DFT results

When Os replacing Ga (Os_{Ga}) in wurtzite GaN (charge q = +3, electron spin 1, symmetry ≈ C_3v) is calculated with r²SCAN on HSE06 geometries, the spin population summed over all Ga atoms is 0.18 electrons, the spin population summed over all N atoms is 0.78 electrons and the spin population summed over all Os atoms is 1.03 electrons.
We ran RPBE on r²SCAN geometries on Zr on W's site in WSi2 [I4/mmm] (rich limits set by the pure elements or spontaneous vacancies, ignoring other compounds) (remark: not checked against measurements; may not be converged with the cell's size) and found that its Zr impurity formation energy in the W-rich limit, referenced to bulk Zr is 0.30 eV and its Zr impurity formation energy in the Si-rich limit, referenced to bulk Zr is -0.61 eV.
We ran LAK on r²SCAN geometries on BAs (F-43m) with O on 6.25% of the As sites (2.3×10²¹ cm⁻³) (periodic array of neutral dopants, at the undoped r2SCAN lattice, site symmetry mm2, no spin-orbit coupling) (remark: not checked against measurements; one dopant per cell can't show mixed charge states) and found that its free carriers per dopant in the host bands is 0.00.
We ran DFT-r2SCAN on C on As's site next to C on As's site in cubic BAs [F-43m] (charge 0, Cs symmetry, local vibrational mode: the 3rd highest of 12 found about its light atoms) (remark: the structure may be metastable in r2SCAN; further local modes may be missing) and found that its fraction of the mode's kinetic energy on the defect C atom that is farther from its nearest B is 0.59, its higher of the kinetic energy distribution (KED) fractions for the 2 boron atoms 1.62 Å from the defect's carbon is 0.19, its fraction of the mode's kinetic energy on a B atom 1.62 Å from the defect's C atom (smaller fraction of 2 such atoms) is 0.18, its kinetic energy distribution (KED) fraction for one boron atom 1.63 Å from the defect's carbon is 0.02 and its tilt of the mode eigenvector from a ⟨110⟩ axis on the defect's C lying farther from its nearest B is 1 deg.
When the reactant-side complex (gas-phase protolysis, Ir(OH)2F4 + H2O → Ir(OH)3F3 + HF) (on the quartet potential energy surface) is calculated with ωB97X-D3(BJ), the r_H–F (bond formed during the reaction) is 2.15 Å and the Mayer bond order of the H–F bond formed in the reaction is 0.00.
We ran HSE06 on r²SCAN geometries on a Zn atom (bonded to 4 O; 2.30 Å from the defect) at an O vacancy holding one H (charge -1; as H on metal; the missing O was bonded to 1 In and 3 Zn; nearest metals Zn at 1.3 Å, In at 2.0 Å, Zn at 2.1 Å, Zn at 2.3 Å and Zn at 3.1 Å) in amorphous In-Zn mixed oxide with a molar In-to-Zn ratio of 1:3 (remark: such values missed their lab check; a learned potential made the glass; it may ionize in a larger cell; metals trap two of the electrons, and in HSE06 such forms are almost never as stable as charge +1) and found that its ⁶⁷Zn NMR quadrupolar coupling parameter C_Q is 25.9 MHz.
We ran r²SCAN+rVV10 on rescaled rev-vdW-DF2 geometries on Ir in place of one Si atom in the top plane of the Si/Ti-terminated C54-TiSi2(131) surface (axes a < b < c) (remark: the same calculation in rev-vdW-DF2 missed its lab check on pure metals; metastable, as a structure with a displaced host atom lies lower) and found that its substitutional energy of Ir at the Si site (μ_Ir and μ_Si from the pure solids) is 0.63 eV and its ΔE_seg (this site minus the equivalent site at 4.6 Å depth) is -0.41 eV.
When a free-standing 1.68 nm thick (100) film of PdSi [Pnma] (24 atomic layers, both faces Si-terminated and cut 0.97 Å above the next Pd layer) is calculated with RPBE on rescaled r²SCAN geometries, the DOS at EF is 0.404 states/(eV atom).
We ran DFT-PBEsol on the 8-formula-unit SrTiO3 perovskite supercell with 1 Bi substituted for Sr and 1 Sc for Ti (one quasi-random cell, stress-free, space group R3, pseudocubic axes a ≤ b ≤ c) (remark: the same calculation in r2SCAN+rVV10 missed its lab check; the cell is polar, so this may be a frozen ferroelectric's response; omits the quantum motion that keeps real SrTiO3 non-polar) and found that its soft TO mode frequency for E ∥ a is 51 cm-1, its frequency of the soft mode polarized along b is 51 cm-1, its soft-mode frequency along the c axis is 51 cm-1, its soft-mode dielectric strength normalised to the sum over all polar phonons (E ∥ a) is 0.15, its proportion of the ionic dielectric response along b arising from the soft phonon is 0.15 and its soft-mode fraction of the ionic dielectric constant along c is 0.15.
When substitutional F at the O site in a-InGaZnO with In:Ga:Zn = 2:3:1 (O site originally coordinated by two Ga at 1.86 and 2.06 Å and two In at 2.20 and 2.23 Å) is calculated with DFT-r2SCAN (remark: a learned potential made the glass; not checked against measurements; one site in one model), the Fermi level, counted upwards from the conduction band minimum, at which the ion takes two electrons and parts into a neutral O vacancy and a distant ion (charge +1) is 0.46 eV.
When the formation of AlI2* and I* from AlI3* on the Al/Rh-terminated RhAl(110) slab at an initial coverage of 15.8 Rh* per nm² (slab cell with a surface area of 1.01 nm²) is calculated with optB88-vdW//rev-vdW-DF2 (remark: the same calculation in rev-vdW-DF2 missed its lab check on clean surfaces' barriers; the surface itself rearranges), the apparent activation energy relative to the gas-phase reactant is -4.54 eV.
We ran DFT-r2SCAN on B on Ge's site at the 90° Shockley partial in Ge [Fd-3m] (Burgers vector 1/6⟨112⟩, line along ⟨110⟩, glide plane (111), core structure: glide set, with the single-period reconstruction, one defect per 16.1 Å of line) (remark: this method missed its lab check in Si) and found that its defect–dislocation interaction energy, attraction counted as positive, Fermi energy 0.02 eV above the valence band edge is 0.40 eV and its defect–dislocation interaction energy, attraction counted as positive, Fermi energy 0.25 eV above the valence band edge is 0.40 eV.
When the 18 O atoms (those within 4 Å of the defect) at an O vacancy with one H 2.5 Å away (charge -1; as H on metal; the missing O was bonded to 1 Ga and 2 Zn; the metals nearest to the vacant site are Ga at 1.6 Å, Zn at 1.7 Å, Zn at 2.2 Å, Ga at 2.9 Å and Ga at 3.3 Å) in amorphous Ga-Zn mixed oxide with a molar Ga-to-Zn ratio of 1:1 is calculated with DFT-r2SCAN (remark: not checked against measurements; a learned potential made the glass; metals trap two of the electrons; without the cell's charged background, about 0.2 eV higher per unit of positive charge), the mean initial-state chemical shift in O 1s binding energy with respect to the same sites in the defect-free host is -0.16 eV.
We ran HSE06 + one-dimensional multiphonon theory on an Al monovacancy complexed with Ga replacing Al (V_{Al}–Ga_{Al}) in wurtzite AlN (overall spin moment 2 μB when the defect charge is +1, 3 μB when it is 0) (remark: may be a broken-symmetry spin state; such values missed their lab check badly, and real capture can be far faster) and found that its hole capture cross-section σp at 300 K via direct multiphonon emission, defect charge q = 0 before capture is 3.7e-16 cm², its hole capture cross-section σp at 150 K via direct multiphonon emission, defect charge q = 0 before capture is 4e-16 cm², its hole capture cross-section σp at 450 K via direct multiphonon emission, defect charge q = 0 before capture is 4.4e-16 cm², its direct multiphonon rate coefficient for hole capture at T = 300 K into the defect with initial charge q = 0 is 3.5e-09 cm³/s and its thermal activation energy of σp near 300 K, hole capture by the defect in charge state 0 is 0.01 eV.
We ran r²SCAN + Kubo-Greenwood on PBEsol geometries on randomly placed N atoms on Ni sites in Ni2Al3 [P-3m1, No. 164] (6.0 defects per 100 lattice sites, i.e. 15% of the Ni sublattice, static lattice, directionally averaged) (remark: many defects may have changed form on relaxing) and found that its ρ_res is 124 μΩ-cm and its ratio of residual resistivity ρ0 to defect content is 21 μΩ cm per % of sites.
When a substitutional hydrogen impurity on a host site 2.2 Å below the stepped (211) face of rhodium (H relaxed to one side of the vacancy, including the energy of vacancy formation) is calculated with RPBE on rescaled rev-vdW-DF2 geometries (remark: the same calculation in rev-vdW-DF2 missed its lab check on pure metals), the E_subst(H_Rh) relative to ½ H2(g) and Rh(s) is 0.93 eV and the ΔE_seg (this site minus the equivalent site at 4.5 Å depth) is -0.81 eV.
When Br at an interstitial site (Br_{i}) in Cu [Fm-3m, No. 225] (ground-state configuration, Br in 6-fold Cu coordination, matrix Cu forced out of lattice positions) is calculated with DFT-r2SCAN, the energy quantum of the softest of the three localised bromine vibrations with the host held fixed is 23 meV, the Br LVM energy (middle of 3 modes, fixed host) is 23 meV and the energy of the highest of the three local vibrational modes of Br in a frozen host lattice is 29 meV.
We ran DFT-HSE06 on vanadium replacing Si complexed with Be replacing Si in 4H-SiC (4H polytype, charge 0, spin 1/2, on the hexagonal site of Si and the quasi-cubic site of Si, about C1 symmetry, nucleus: V with 4 C at 1.85 to 1.97 Å, part of the defect, 4.45 Å from the atom with the most spin) (remark: transition-metal guests' couplings missed their lab check) and found that its isotropic hyperfine constant a_iso of vanadium-51 is -0.19 MHz and its b(⁵¹V) (A∥ = a + 2b) is 1.70 MHz.
When the reaction Si-H* + SiCl4 → Si-SiCl3* + HCl (ligand exchange on a hydrogen-ended surface) on Si0.5Ge0.5(100)-(2×1) slab whose dimer atoms each carry one H (in-plane supercell area 1.22 nm²) is calculated with transition-state theory on r²SCAN+rVV10 (remark: not checked against measurements; one random arrangement of the alloy), the log k (base 10, s⁻¹) referenced to the adsorbed state, T = 300 °C is -3.9 and the log k (base 10, s⁻¹) referenced to the adsorbed state, T = 400 °C is -1.4.
We ran ωB97M-V/SMD//B3LYP-D4 on TS-2 of the water attack cleaving the Si–Si bond in SiF3-SiH(SiH3)2, a silicon cluster model, in aqueous solution (3 further explicit waters, in pure water, associative path; at this point: Si-O forms) and found that its Wiberg bond index (WBI) for the Si-Si bond to the departing group is 0.88, its IAO charge on the central Si atom is 1.65 e, its IAO partial charge of the leaving silicon atom is -0.06 e and its Wiberg bond index (WBI) for the incipient Si–O bond is 0.12.
When Al(CH3CH(CH2)CH3)2(EtCp) adsorbed on Al/Ru-terminated RuAl(110) is calculated with rev-vdW-DF2 (remark: this method missed its lab check on binding energies; an adsorbate's ring lies on the surface, and has nearly left its metal; some starts fell apart, so it may be short-lived), the harmonic Gibbs free energy of adsorption at 10 Pa and 200 °C is -1.96 eV, the harmonic Gibbs free energy of adsorption at 10 Pa and 300 °C is -1.60 eV and the harmonic Gibbs free energy of adsorption at 10 Pa and 400 °C is -1.24 eV.
We ran LAK on r²SCAN geometries on an O atom (bonded to 1 In and 3 Zn at 2.01 to 2.21 Å) in amorphous InGaZnO_x (In/Ga/Zn molar ratio 5/1/6) (pristine, quenched model 7) (remark: such values missed their lab check; a learned potential made the glass) and found that its ¹⁷O quadrupole coupling constant (C_Q) is -1.79 MHz.
We ran one-shot HSE06 on r²SCAN+rVV10 orbitals and geometries on a free-standing (10-11) film of 6 cation layers cut from hexagonal (P-3m1) La2O3 (planes indexed in a 3.9 × 3.9 × 6.1 Å lattice, (2×1) surface mesh, loading of 5 H2O/55 Å² on each face) (remark: not checked against measurements; sensitive to the arrangement of H; the k-mesh can miss a band edge) and found that its mean electron affinity χ of the two faces, referenced to the bulk conduction band minimum is 1.02 eV.
When the aqueous conversion of [Cd(C2H7O7P2)(H2O)4]⁺ (octahedral, singlet, ligand bound by 1 alcohol OH and 1 phosphoryl O, protonated at coordinated alcohol O and phosphoryl O ×3) to [Cd(C2H7O7P2)(H2O)3]⁺ (octahedral, singlet, ligand bound by 1 alcohol OH and 2 phosphoryl O, protonated at coordinated alcohol O and phosphoryl O ×3) (balanced by liquid water; ligand, in any protonation state: 1-hydroxyethane-1,1-diphosphonate) is calculated with PBE0-D3(BJ)/SMD//B3LYP-D4 with no outer waters (remark: not checked against measurements), the standard-state Gibbs free energy change (25 °C) is -0.8 kJ/mol.